1. wurtzite AlN alloyed with Mg and Hf at 8.33% and 8.33% of the cation sites, respectively, (0001) film, +2% biaxial strain, one Al40Mg4Hf4N48 SQS: GGA-PBEsol (remark: the same calculation in r2SCAN+rVV10 missed its lab check) optical permittivity perpendicular to c 4.93, optical permittivity along c 5.24
2. hafnium-doped wurtzite Al0.75Sc0.25N (12.5% of the cation sites) with 4.17% compensating cation vacancies, cell and ions relaxed to zero stress, single Al28Sc12Hf6N48 SQS cell: HSE06 hybrid DFT (remark: the same calculation in r2SCAN+rVV10 missed its lab check) optical permittivity perpendicular to c 4.93, optical permittivity along c 5.19
3. wurtzite AlN doped with 25% Lu on the cation sites, cell and ions relaxed to zero stress, single Al36Lu12N48 SQS cell: GGA-PBEsol (remark: the same calculation in r2SCAN+rVV10 missed its lab check) optical permittivity perpendicular to c 5.27, optical permittivity along c 5.48
4. wurtzite ZnO doped with 66.7% Mg on the cation sites, (0001) film, 0% biaxial strain, one Mg32Zn16O48 SQS: r2SCAN meta-GGA (remark: the same calculation in r2SCAN+rVV10 missed its lab check) optical permittivity perpendicular to c 3.16, optical permittivity along c 3.23
5. wurtzite AlN doped with 4.17% Er on the cation sites, cell and ions relaxed to zero stress, single Al46Er2N48 SQS cell: HSE06 hybrid DFT (remark: the same calculation in r2SCAN+rVV10 missed its lab check) optical permittivity perpendicular to c 4.24, optical permittivity along c 4.41
6. wurtzite Al0.75Sc0.25N with Si on 6.25% of the cation sites and compensating vacancies on 2.08% of the cation sites, (0001) film at +3% biaxial strain, one quasi-random Al32Sc12Si3N48 cell: r²SCAN+rVV10 (remark: this method missed its lab check) optical permittivity perpendicular to c 4.87, optical permittivity along c 5.11
7. wurtzite-type GaN substituted with magnesium on 6.25% of the cation sites and compensating nitrogen vacancies on 2.08% of the nitrogen sites, cell and ions relaxed to zero stress, single Ga45Mg3N47 SQS cell: r²SCAN+rVV10 (remark: this method missed its lab check) optical permittivity perpendicular to c 5.53, optical permittivity along c 5.77
8. indium-doped wurtzite Zn0.67Mg0.33O (8.33% of the cation sites) with 4.17% compensating cation vacancies, cell and ions relaxed to zero stress, single Zn26Mg16In4O48 SQS cell: GGA-PBEsol (remark: the same calculation in r2SCAN+rVV10 missed its lab check) optical permittivity perpendicular to c 4.15, optical permittivity along c 4.26
9. wurtzite GaN doped with 8.33% La on the cation sites, (0001) film, 0% biaxial strain, one Ga44La4N48 SQS: DFT-LDA (remark: the same calculation in r2SCAN+rVV10 missed its lab check) optical permittivity perpendicular to c 6.18, optical permittivity along c 6.31
10. oxygen-doped wurtzite Al0.75Sc0.25N (6.25% of the anion sites) with 2.08% compensating cation vacancies, (0001) film, +1% biaxial strain, one Al35Sc12N45O3 SQS: GGA-PBEsol (remark: the same calculation in r2SCAN+rVV10 missed its lab check) optical permittivity perpendicular to c 5.07, optical permittivity along c 5.29
11. wurtzite-type Zn0.67Mg0.33O substituted with sodium on 4.17% of the cation sites and compensating oxygen vacancies on 2.08% of the oxygen sites, cell and ions relaxed to zero stress, single Zn30Mg16Na2O47 SQS cell: r²SCAN+rVV10 (remark: this method missed its lab check) optical permittivity perpendicular to c 3.61, optical permittivity along c 3.68
12. yttrium-doped wurtzite Zn0.67Mg0.33O (8.33% of the cation sites) with 4.17% compensating cation vacancies, cell and ions relaxed to zero stress, single Zn26Mg16Y4O48 SQS cell: DFT-LDA (remark: the same calculation in r2SCAN+rVV10 missed its lab check) optical permittivity perpendicular to c 3.93, optical permittivity along c 4.03
13. wurtzite AlN doped with 33.3% In on the cation sites, cell and ions relaxed to zero stress, single Al32In16N48 SQS cell: DFT-LDA (remark: the same calculation in r2SCAN+rVV10 missed its lab check) optical permittivity perpendicular to c 5.33, optical permittivity along c 5.58
14. wurtzite GaN doped with 8.33% Nd on the cation sites, cell and ions relaxed to zero stress, single Ga44Nd4N48 SQS cell: GGA-PBEsol (remark: the same calculation in r2SCAN+rVV10 missed its lab check) optical permittivity perpendicular to c 6.27, optical permittivity along c 6.43
15. wurtzite Al0.75Sc0.25N alloyed with Ca and Zr at 4.17% and 4.17% of the cation sites, respectively, cell and ions relaxed to zero stress, single Al32Sc12Zr2Ca2N48 SQS cell: DFT-LDA (remark: the same calculation in r2SCAN+rVV10 missed its lab check) optical permittivity perpendicular to c 5.41, optical permittivity along c 5.69
16. wurtzite AlN with Sc on 16.7% of the cation sites, with the dopants filling whole columns along c, stress-free, Al40Sc8N48 cell: r2SCAN meta-GGA (remark: the same calculation in r2SCAN+rVV10 missed its lab check) optical permittivity perpendicular to c 4.59, optical permittivity along c 4.77
17. wurtzite GaN with Sc on 16.7% of the cation sites, (0001) film at +3% biaxial strain, one quasi-random Ga40Sc8N48 cell: DFT-LDA (remark: the same calculation in r2SCAN+rVV10 missed its lab check) optical permittivity perpendicular to c 6.15, optical permittivity along c 6.22
18. wurtzite GaN with Sc on 50% of the cation sites, stress-free, one quasi-random Ga24Sc24N48 cell: DFT-LDA (remark: the same calculation in r2SCAN+rVV10 missed its lab check) optical permittivity perpendicular to c 6.37, optical permittivity along c 6.68
19. wurtzite ZnO doped with 4.17% Be on the cation sites, cell and ions relaxed to zero stress, single Zn46Be2O48 SQS cell: r2SCAN meta-GGA (remark: the same calculation in r2SCAN+rVV10 missed its lab check) optical permittivity perpendicular to c 4.23, optical permittivity along c 4.30
20. wurtzite GaN with Sc on 58.3% of the cation sites, stress-free, one quasi-random Sc28Ga20N48 cell: HSE06 hybrid DFT (remark: the same calculation in r2SCAN+rVV10 missed its lab check) optical permittivity perpendicular to c 5.54, optical permittivity along c 5.80
21. wurtzite GaN with Zn on 16.7% of the cation sites and Si on 16.7% of the cation sites, (0001) film at -2% biaxial strain, one quasi-random Ga32Zn8Si8N48 cell: r2SCAN meta-GGA (remark: the same calculation in r2SCAN+rVV10 missed its lab check) optical permittivity perpendicular to c 5.18, optical permittivity along c 5.50
22. wurtzite GaN doped with 25% Sc on the cation sites, (0001) film, -1% biaxial strain, one Ga36Sc12N48 SQS: r2SCAN meta-GGA (remark: the same calculation in r2SCAN+rVV10 missed its lab check) optical permittivity perpendicular to c 5.61, optical permittivity along c 5.81
23. wurtzite AlN with Mg on 16.7% of the cation sites and Hf on 16.7% of the cation sites, (0001) film at +1% biaxial strain, one quasi-random Al32Mg8Hf8N48 cell: DFT-LDA (remark: the same calculation in r2SCAN+rVV10 missed its lab check) optical permittivity perpendicular to c 5.15, optical permittivity along c 5.47
24. wurtzite ZnO alloyed with Li and Al at 25% and 25% of the cation sites, respectively, cell and ions relaxed to zero stress, single Zn24Li12Al12O48 SQS cell: DFT-LDA (remark: the same calculation in r2SCAN+rVV10 missed its lab check) optical permittivity perpendicular to c 3.76, optical permittivity along c 3.84